Computed values

ordered W0.5Mo0.5S2 in R3m, +3% uniaxial strain along [11-20], other dimensions held
functional: PBE+D3(BJ)
hole mass (harmonic mean over directions): 0.619 m_e
energy relative to the unstrained cell: 10.54 meV/atom
uniaxial stress, positive in tension: 6.509 GPa